Simulation summary

[PBEsol on HSE06 geometries] (001)Si/SiO2 structure (model no. 2), O vacancy with added H (charge -1; 1.1 Å into the Si from the interface; nearest its centre are H at 1.5 Å, Si at 1.6 Å and Si at 1.7 Å) in a stack (remark: atoms' shifts narrowly missed their lab check; one small model of the interface; the passivant doesn't stay bonded at the defect): Si 2p ΔBE due to the defect (initial state, single atom, r = 1.6 Å from the defect centre) = -1.02 eV, Si 2p ΔBE due to the defect (initial state, single atom, r = 1.7 Å from the defect centre) = -0.82 eV, O 1s ΔBE due to the defect (initial state, single atom, r = 2.3 Å from the defect centre) = -0.18 eV, Si 2p ΔBE due to the defect (initial state, single atom, r = 2.5 Å from the defect centre) = -0.82 eV, Si 2p ΔBE due to the defect (initial state, single atom, r = 2.8 Å from the defect centre) = -0.22 eV, O 1s ΔBE due to the defect (initial state, single atom, r = 3.0 Å from the defect centre) = -0.57 eV